Compound	System	Method	Remark	Result
amorphous SiO2 with 4.1 F per nm²	etch step (*O)3SiF + Cl(g) → (*O)2SiClF + *O• (Cl• breaking the Si-O back bond, from the Si side), at a site where one Si atom starts bonded to F at 1.56, O at 1.61, O at 1.62, O at 1.63 Å, 1.45 nm² cell	RPBE//r2SCAN+rVV10	not checked against measurements; one patch of a glass that a learned potential made; one site of one small amorphous model; the surface is metastable, as it has a lower form; without the halogen atom's spin-orbit coupling	adsorption energy before reaction (negative if bound) 0.26 eV; reaction energy (from the separated reactants to the product) 0.57 eV; reaction energy (from the separated reactants to the product, at the best site found) -0.08 eV
a-InGaZnO4 surface with an areal OH density of 6.9 × 10¹⁴ cm⁻²	reaction O-H* + GaCl3 → O-GaCl2* + HCl (first ligand exchange), in-plane supercell area of 1.16 nm²	HSE06-D3(BJ)//r2SCAN+rVV10	not checked against measurements; includes a rearrangement of the surface; one patch of a glass that a learned potential made	adsorption energy before reaction (negative if bound) -2.24 eV
NiCl2 (10-14) surface	ligand transfer Cl* + BBr3 → Br* + BClBr2, which hands Br to a top Ni atom (originally bonded to 5 Cl), surface area of 1.44 nm² per cell	rev-vdW-DF2//r2SCAN+rVV10	not checked against measurements	adsorption energy before reaction (negative if bound) -0.81 eV; reaction energy (from the separated reactants to the separated products) -0.27 eV; reaction energy (from the separated reactants to the adsorbed products, before desorption) -0.66 eV; desorption energy of the gaseous product 0.39 eV
clean ZnO(10-10) (wurtzite)	reaction AlMe3 → AlMe2* + Me* (dissociative adsorption), A = 1.34 nm² per surface cell	ωB97M-V//r2SCAN+rVV10	not checked against measurements	adsorption energy before reaction (negative if bound) -2.49 eV; reaction energy (from the separated reactants to the product) -1.18 eV; reaction energy (from the separated reactants to the product, at the best site found) -2.87 eV